Computed values

Cr2WTa in Fm-3m was studied in r²SCAN, where its density of states within about 0.2 eV of the Fermi level equals 0.570 states/eV per atom and its mean Fermi velocity equals 5.272 10⁵ m/s.